DFT results

crystal	space group	functional	minimum optical phonon frequency ω_min at the Γ point (imaginary modes negative) [cm^-1]
PbSb2P2I2	R3m	PET-MAD-S 1.6 (machine-learned potential)	-45.33
Al3As2Sb	I-4m2	DFT (PBE)	71.32